DFT results

Calculations on the recoil ejection of F from the surface of Si(100)-(2×1):Cl surface (one Cl per dimer atom) after substitution of F for Cl at 6.8 sites/nm² (6.915 eV primary knock-on atom F in the topmost position, 1 F–Si bond to the slab, directed along the normal toward vacuum, 1.18 nm² cell, 0 K, one simulation) with r2SCAN molecular dynamics yield a m(F) within the atomic spheres at t = 6.73 fs of 0.00 μ_B, a m(F) within the atomic spheres at t = 14.89 fs of 0.00 μ_B, a m(F) within the atomic spheres at t = 25.4 fs of 0.36 μ_B, a m(F) within the atomic spheres at t = 36.56 fs of 0.52 μ_B, a m(F) within the atomic spheres at t = 53.1 fs of 0.58 μ_B and a m(F) within the atomic spheres at t = 72.29 fs of 0.61 μ_B.
With r2SCAN molecular dynamics, we obtain for the recoil ejection of F from the surface of initially bare TiN(100), then modified (added F: 2.8 per nm²) (kick along the outward normal to the F atom, which has 1 F-Ti bond to the surface and is outermost, 0.71 nm² cell at 0 K, one trajectory after a recoil of 6.479 eV) (remark: the fragment may still share charge with the slab where its flight was stopped) a m(F) within the atomic spheres at t = 6.9 fs of 0.00 μ_B, a m(F) within the atomic spheres at t = 14.91 fs of 0.00 μ_B, a m(F) within the atomic spheres at t = 22.7 fs of 0.00 μ_B, a m(F) within the atomic spheres at t = 33.47 fs of 0.22 μ_B and a m(F) within the atomic spheres at t = 45.47 fs of 0.35 μ_B.